Computed values

When FeCo2Pb [Fm-3m, No. 225] is calculated with PBEsol, the V/N is 13.6 A^3/atom.
We ran PBEsol on CuAsSe4 [I-4] (remark: doubtful) and found that its cell length c is 6.197 Å.
We ran OFR2 on VPd2Au [R-3m, No. 166] and found that its V/N is 14.9 A^3/atom.
When a nanosheet of ordered GeSe0.5Te0.5 (strained +0.75% along both in-plane axes) is calculated with vdW-DF-cx, the energy relative to the unstrained structure is 0.725 meV atom⁻¹ and the mean in-plane stress (σ_xx + σ_yy)/2 (negative in compression) is 0.344 N/m.
We ran PBEsol on MgRhCo2C [P4/mmm, No. 123] and found that its lattice parameter along the a axis is 3.749 Å, its cell length c is 4.002 Å, its crystallographic density D_x is 7.588 g/cm3, its mean distance to the closest neighbouring atom is 2.055 Å, its smallest first-neighbour distance of carbon is 1.875 Å and its d_max from C to its first coordination shell is 2.001 Å.
When Ba3HfMn2O9 [P-3m1, No. 164] is calculated with TASK, the magnetic moment is 0.00 μ_B/atom.
We ran HSE06 on Sr2TeSeV4O16 [C2/m, No. 12] (external pressure of 3 GPa) and found that its calculated energy band gap is 2.24 eV.
We ran PBEsol on Rh2CoBi [I4/mmm, No. 139] (parallel magnetic moments) and found that its lattice parameter along the a axis is 4.021 Å, its cell length c is 7.454 Å, its crystallographic density D_x is 13.05 g/cm3 and its mean distance to the closest neighbouring atom is 2.741 Å.
When Cs2NiRhS4 [P2/c, No. 13] (uniaxially strained by -3% along [010], zero transverse strain) is calculated with r2SCAN, the magnetic moment is 0.12 μ_B/atom.
We ran r²SCAN+D3(BJ) on AgAuS2 [C2/m, No. 12] ((010) in-plane biaxial strain of +1.5%) and found that its reflectance at 589 nm is 41.93 %, its RI at 589 nm is 2.998, its imaginary part of the refractive index at 589 nm is 2.160, its RI at 193 nm is 1.893 and its imaginary part of the refractive index at 193 nm is 2.063.
When MgAg2SnS4 [P-42m, No. 111] is calculated with r2SCAN, the CBM effective mass is 0.20 mₑ.
When Ba2SrFeS6 [I4/m] is calculated with r2SCAN, the V/N is 25.6 A^3/atom.